Computed values

Task: estimate the rev-vdW-DF2 result for AlB3N4 (P-6m2) (at 2 GPa).
Answer: volume 9.3 Å³/atom

Q: What does PW91 give for HfTiO4 (Cm) (+3% biaxial strain in the (010) plane)?
A: The calculated band gap is 3.04 eV.
In experiments on HfTiO4 (orthorhombic, Pbcn), the optical gap is 3.42 eV (nanostructure, nanocrystalline sputtered film, allowed indirect transition, optical transmission).

Task: estimate the GGA-PBEsol result for Ta₃SiGe₄ (P-43m).
Answer: formation energy 0.92 eV/atom

Q: What does r²SCAN give for Ta5Ge3 (I4/mcm) (+1% biaxial strain in the (001) plane, other dimensions held)?
A: The density of states within about 0.4 eV of the Fermi level is 0.356 states/eV per atom, the energy relative to the unstrained cell is 4.981 meV/atom and the mean in-plane stress, positive in tension is 4.847 GPa.

Q: What does GGA-PBE give for Mo₃WTe₈ (Imm2) (-0.5% uniaxial strain along [100]) (remark: doubtful)?
A: The hole mass (harmonic mean over directions) is 1.317 m_e.

Task: estimate the r²SCAN result for Sc₄YN₅ (C2/m) (+2% biaxial strain in the (001) plane, other dimensions held).
Answer: calculated band gap 0.40 eV

Task: estimate the GGA-PBE result for Ag3CuAl8 (C222) (-1.6% biaxial strain in the (001) plane) (remark: doubtful).
Answer: density of states within about 0.4 eV of the Fermi level 0.309 states/eV per atom and energy relative to the unstrained cell 3.933 meV/atom

Task: estimate the HSE06@PBE result for TaNbO5 (Pm) (+2% biaxial strain in the (010) plane).
Answer: calculated smallest direct gap 4.578 eV

Task: estimate the GGA-PBEsol result for Cu2InGaO4 (P-3m1) (remark: doubtful).
Answer: hole mass (harmonic mean over directions) 2.923 m_e and elastic constant C13 111.0 GPa

Q: What does MACE-MPA-0 (machine-learned potential) give for Cd₇S₅Se₂ (R3m)?
A: The lowest optical phonon at the zone centre (negative if imaginary) is 19.46 cm⁻¹.

Task: estimate the PW91 result for RbInTi2O6 (I-42m) (at 4 GPa).
Answer: electron effective mass 0.46 m_e

Task: estimate the PBE+D3 result for Mg3P2 (P-3m1).
Answer: hole mass (harmonic mean over directions) 0.304 m_e